{"compound": "Li2GeWO6", "space_group": "R-3", "system": "(11-20) face, 10.1 Å thick film", "method": "DFT-LDA", "ionization potential [eV]": 6.88}
{"compound": "SiGe", "space_group": "Ama2", "system": "(0 1 0) face, hydrogen-terminated film, 11.1 Å thick", "method": "GGA-PBEsol", "ionization potential [eV]": 4.72}